the reaction HF* → F* + H* on Ru(0001) | harmonic transition-state theory on optB88-vdW//rev-vdW-DF2 (remark: the same calculation in rev-vdW-DF2 missed its lab check on barriers) | log10(k$_{f}$/s⁻¹) at 200 °C 9.4 | log10(k$_{f}$/s⁻¹) at 300 °C 9.8 | log10(k$_{f}$/s⁻¹) at 400 °C 10.1 | log10 of the reverse rate constant in s⁻¹ at 300 °C, per site at unit coverages 3.7 | log10 of the reaction probability per incident gas molecule at 300 °C -2.2